2H-tungsten diselenide, Se monovacancy complexed with N at the Se position (VSe–NSe), 2H polytype, at the measured lattice, charge -1, atom: W with 1 N at 1.99 Å and 4 Se at 2.52 to 2.54 Å, 2.0 Å from the defect
functional: r²SCAN ΔSCF
remark: such values missed their lab check, which had only other elements; the ground state's spin is unsure
W 4f core-level shift relative to the perfect crystal: -0.27 eV
W 4f initial-state CLS vs. defect-free bulk: -0.28 eV
final-state contribution to the W 4f core-level shift relative to the perfect crystal: 0.01 eV

2H-tungsten disulfide (space group P6<sub>3</sub>/mmc), H in an interstitial position (H<sub>i</sub>), 2H polytype, at the measured lattice, charge +1, atom: W with 1 H at 1.85 Å and 6 S at 2.39 to 2.44 Å, 1.9 Å from the defect
functional: r²SCAN ΔSCF
remark: such values missed their lab check, which had only other elements
W 4f core-level shift relative to the perfect crystal: 0.83 eV
W 4f initial-state CLS vs. defect-free bulk: 0.81 eV
final-state contribution to the W 4f core-level shift relative to the perfect crystal: 0.02 eV

orthorhombic Hf0.5Zr0.5O2 between W(001) electrodes with 6.0 more O per nm², W atom (bonded to 2 O at 2.13 to 2.17 Å, 1 Cl at 2.44 Å and 7 W at 2.62 to 3.27 Å; bonded to the added Cl; in the electrode's outer plane that the polarization points towards) at Cl on O's site (1.5 Å into the orthorhombic Hf0.5Zr0.5O2 from the electrode's outer plane that the polarization points towards) in a stack
functional: LAK ΔSCF on r²SCAN geometries
remark: atoms' shifts narrowly missed their lab check; one small model of the interface; the stack has a lower, rebuilt form; includes a wider rearrangement of the stack
W 4f core-level shift relative to the same atom in the defect-free structure: -0.20 eV

non-crystalline HfO<sub>2</sub> on top of a single WSe<sub>2</sub> monolayer, W atom (bonded to 6 Se at 2.51 to 2.53 Å; 3.2 Å into the monolayer WSe2 from the interface) in a stack
functional: r²SCAN ΔSCF on HSE06+D3(BJ) geometries
remark: atoms' shifts narrowly missed their lab check; one small model of the interface
core-level W 4f binding-energy shift (relative to the mean line inside the monolayer WSe2): -0.01 eV

IGZO (InGaZnO<sub>4</sub>) (space group P2/m), W at the In position complexed with Mg at the Zn position (WIn–MgZn), Ga and Zn ordered in rows, charge +3, on the In site with 6 O at 2.15 to 2.21 Å, atom: W with 6 O at 1.87 to 2.05 Å, part of the defect
functional: PBEsol ΔSCF on r²SCAN geometries
remark: such values missed their lab check, which had only other elements; less sure, as charge may have moved towards the hole
W 4f core-level binding energy shift relative to substitutional W on the Ga site in charge state +3: -0.37 eV